At the r2SCAN+rVV10 level, monoclinic ScYN2 (C2/m) shows a directionally averaged hole effective mass (harmonic mean) of 0.375 m_e.